Simulation summary

DFT-r2SCAN predicts that Tl2MnSnTe4 (I-42m) has a density of 6.80 g/cm³, an energy above competing phases of -4 meV/atom and a cohesive energy of 2.87 eV/atom.

DFT-r2SCAN gives Sc3PtCu2 (P-3m1) a shear modulus of 44 GPa and a Young's modulus of 117 GPa.

DFT-r2SCAN gives Mn3CoSi4 (R3) a net moment of 0.8 μB/atom.

strained cells' levels (r2SCAN, without spin-orbit coupling) gives SrMg2P2 (P-3m1) an electrons' deformation potential of 3.3 eV.

perturbation theory (r2SCAN) gives Cu2ZnSnS4 (I-4) (temperature: 300, bands: hse06, carriers: electrons, doping: 19) an electronic permittivity, as AMSET was given it of 9.3.

DFT-r2SCAN gives spinel Mg2SiO4(211) a surface energy of 1.8 J/m2.

DFT-r2SCAN predicts that Ba2Mn2Bi2O(0001) (P6_3/mmc) has a surface energy of 0.7 J/m2.

Boltzmann equation in r2SCAN, with Hg's mass set to 112.4 gives Cu2HgIn2S5 (Cm) (temperature: 300, mass of: Hg, mass: 112.4) a mean width of the phonons, as a share of their frequency, at 300 K by the Boltzmann equation in r2SCAN, with one element's mass changed of 3.35 %, a share of the lattice thermal conductivity that is tunnelling between modes at 300 K by the Boltzmann equation in r2SCAN, with one element's mass changed of 6.38 %, a share of the heat-carrying phonons' scattering that is by four-phonon collisions at 300 K by the Boltzmann equation in r2SCAN, with one element's mass changed of 33.1 % and a free path beyond which half of the heat is carried at 300 K by the Boltzmann equation in r2SCAN, with one element's mass changed of 28.4 nm.